{"compound": "MnIn₂Se₂S₂", "space_group": "R3m", "method": "r2SCAN+rVV10", "electrons per atom (filled shells, Mn 3d)": 5.3, "band centre from the Fermi level (filled shells, Mn 3d) [eV]": -2.52, "electrons per atom (filled shells, In 5s)": 1.0, "band centre from the Fermi level (filled shells, In 5s) [eV]": -7.28, "electrons per atom (filled shells, In 5p)": 1.6, "electrons per atom (filled shells, Se 4p)": 4.6}
{"compound": "La-Zn-Sn compound La₃Zn₄Sn₂", "space_group": "C2/m", "method": "r2SCAN", "shear modulus [GPa]": 37.7, "Young's modulus [GPa]": 94.0, "Poisson ratio": 0.25, "density [g/cm³]": 6.65, "hydrostatic bulk modulus [GPa]": 59.7, "universal anisotropy index": 0.91}
{"compound": "Sr2CuUS5", "space_group": "Cmc21", "method": "r2SCAN", "energy of formation [eV/atom]": -1.79}
{"compound": "Sc6AsSe3S2", "space_group": "C2/m", "method": "r2SCAN", "width of hyperbolic range [eV]": 0.28, "mean interband ε2 from 800 to 2500 nm": 16}
{"compound": "Sr8As5H", "space_group": "I-4", "method": "r2SCAN+rVV10", "volume [Å³/atom]": 29.5}
{"compound": "Sr2Cu5Ge3", "space_group": "Ibam", "method": "r2SCAN", "field gradient Vzz (Sr) [×10²¹ V/m²]": 1.75, "field gradient's asymmetry (Sr)": 0.69, "quadrupole coupling size (Sr) [MHz]": 12.9, "highest NQR line (Sr) [MHz]": 2.06}
{"compound": "Gd₄Zr₃O₁₂ (gadolinium zirconium oxide)", "space_group": "P1̄", "method": "r2SCAN", "elastic constant (C24) [GPa]": 7.8, "elastic constant (C25) [GPa]": -6.1, "elastic constant (C26) [GPa]": -3.3, "elastic constant (C34) [GPa]": 3.3, "elastic constant (C35) [GPa]": 19.8, "elastic constant (C36) [GPa]": -12.7}
{"compound": "Nb2RhAl3", "space_group": "P63/mmc", "method": "r2SCAN", "plasma frequency [eV]": 3.24, "rms Fermi velocity [×10⁵ m/s]": 3.18, "resistivity times mean free path [×10⁻¹⁶ Ω m²]": 16.2, "lowest plasma frequency [eV]": 2.89, "highest plasma frequency [eV]": 3.84, "resistivity times mean free path along best axis [×10⁻¹⁶ Ω m²]": 12.1}
{"compound": "CsHI", "space_group": "Immm", "method": "r2SCAN+rVV10", "energy of formation [eV/atom]": -1.13}
{"compound": "Ba-Ca-Sn compound BaCa₂Sn", "space_group": "Cmcm", "method": "r2SCAN", "shear modulus [GPa]": 12.9, "Young's modulus [GPa]": 32.3, "Poisson ratio": 0.26, "density [g/cm³]": 3.49, "hydrostatic bulk modulus [GPa]": 20.6, "universal anisotropy index": 3.0}
{"compound": "Zr-In-Sn compound Zr₆In₅Sn", "space_group": "Immm", "method": "r2SCAN", "states at the Fermi level [per eV per atom]": 0.50}
{"compound": "hexagonal perovskite Ba₃ErRu₂O₉", "method": "r2SCAN", "mean Bader basin volume (Ba) [Å³]": 22.6, "mean Bader basin volume (Er) [Å³]": 11.9, "mean Bader basin volume (Ru) [Å³]": 9.9, "mean Bader basin volume (O) [Å³]": 13.0}
{"compound": "Pd2CuAg", "space_group": "P4/mmm", "method": "r2SCAN", "remark": "metallic, and in good metals electrons carry most of the heat", "bulk over shear modulus": 3.22, "longitudinal sound speed [km/s]": 4.49, "transverse sound speed [km/s]": 2.10, "mean sound speed [km/s]": 2.37, "Debye temperature [K]": 288, "minimum lattice thermal conductivity [W/(m K)]": 0.81}
{"compound": "Li₂Mn₃GaO₈ (lithium manganese gallium oxide)", "space_group": "C2/m", "method": "r2SCAN+U", "mean Bader basin volume (Li) [Å³]": 3.2, "mean Bader basin volume (Mn) [Å³]": 7.1, "mean Bader basin volume (Ga) [Å³]": 7.0, "mean Bader basin volume (O) [Å³]": 13.1}
{"compound": "C₁₄H₁₆N₂S", "space_group": "P1̄", "method": "r2SCAN+rVV10", "energy above hull [meV/atom]": 170, "cohesive energy [eV/atom]": 4.82, "density [g/cm³]": 1.34}
{"compound": "ScCo₁₂B₆ (scandium cobalt boride)", "space_group": "R3̄m", "method": "r2SCAN", "nearest neighbours (Co–B) [Å]": 1.99, "nearest neighbours (Sc–B) [Å]": 2.96}
{"compound": "Sc-V-Pt-Sn compound ScVPt₂Sn₂", "space_group": "Pmn2₁", "system": "119Sn Mössbauer spectrum", "method": "r2SCAN", "mean isomer shift against CaSnO3 or SnO2 [mm/s]": 1.53}
{"compound": "Y-Rh-Zn compound Y₃RhZn₈", "space_group": "R3m", "method": "r2SCAN", "interband ε2 (3 eV)": 13, "interband ε2 (5 eV)": 7.7}
{"compound": "Rb₃IrO₆ (rubidium iridium oxide)", "space_group": "P4/mnc", "method": "r2SCAN", "energy of formation [eV/atom]": -1.08}
{"compound": "MnScBr₆ (manganese scandium bromide)", "space_group": "C2/m", "method": "HSE06", "sizes of the largest moments within atomic spheres (Mn) [μB]": 4.02}
{"compound": "V-Co-Ni-Ga compound VCoNiGa", "space_group": "I4̄m2", "method": "r2SCAN", "reflectance (450 nm) [%]": 50, "reflectance (550 nm) [%]": 56, "reflectance (633 nm) [%]": 56, "reflectance (650 nm) [%]": 55}
{"compound": "Rb₂LiInAs₂ (rubidium lithium indium arsenide)", "space_group": "Ibam", "method": "r2SCAN+rVV10", "calculated band gap [eV]": 1.19}
{"compound": "Ti₃PdPt₂Zn₂Al", "space_group": "Amm2", "method": "r2SCAN", "magnetisation [T]": 0.042, "spin polarisation at Fermi level [%]": 11}
{"compound": "Ti₄GaAlO₂ (titanium gallium aluminum oxide)", "space_group": "P6̄m2", "method": "r2SCAN", "volume [Å³/atom]": 12.8}